DFT results

r2SCAN with half a core hole gives a hydroxyl's O at interstitial H (charge +1) in amorphous In-Ga-Zn oxide (In:Ga:Zn = 4:1:1) (remark: such values missed their lab check; a learned potential made the glass; some sites aren't minima in HSE06; some sites include a lasting rearrangement of the glass) a scatter (1σ) of the shift of the centroid of the O K-edge absorption (over 16 sites) of 0.21 eV, a shift of the centroid of the O K-edge absorption (relative to the same atom without the defect, mean over the 3 sites where it's bonded to 2 In) of 1.53 eV, a shift of the centroid of the O K-edge absorption (relative to the same atom without the defect, mean over the 5 sites where it's bonded to 2 In and 1 Zn) of 1.53 eV and a shift of the centroid of the O K-edge absorption (relative to the same atom without the defect, mean over the 5 sites where it's bonded to 3 In) of 1.50 eV.